DFT results

With QSGW with the vertex, we obtain for MgZnS₂ (space group P-4m2, no. 115) a band gap by QSGW with the vertex of 4.63 eV and a least direct gap by QSGW with the vertex of 4.63 eV.